First-principles data

| formula | symmetry | theory | TO phonon frequency at Γ [cm^-1] | measured |
|---|---|---|---|---|
| rock-salt BaO | Fm-3m | RPBE | 48.3 | zone-centre TO phonon = 155 cm⁻¹ (rocksalt) |